DFT results

At the PBE+D4 level, ordered CsO₃Br₀.₅Cl₀.₅ (010) [Cm, No. 8] (film 9.6 angstroms in thickness) (remark: doubtful: it includes the strain energy of another functional's geometry) shows a specific surface energy of 0.24 J m⁻².
According to GGA-PBEsol, Ga₃P₂As (010) [Cm, No. 8] (film 11.7 angstroms in thickness) has an electron affinity of 4.21 eV.
According to r²SCAN, a neutral tellurium vacancy defect (site 2 of 2) in a sheet of As₂Te₃ (supercell of 30 atoms) has a VBM depth below vacuum of 5.10 eV.
At the rVV10 level, a neutral Ga-on-Ti antisite in TiGa3 [Pm-3m] (32-atom cell, Ga-rich) (remark: doubtful: it includes the strain energy of another functional's geometry) shows a defect formation energy of 1.09 eV.